Calculated properties

Calculations on WMoSe2Te2 (space group P-6m2) with LDA (VWN) yield a mh* (harmonic average over directions) of 0.627 m_0.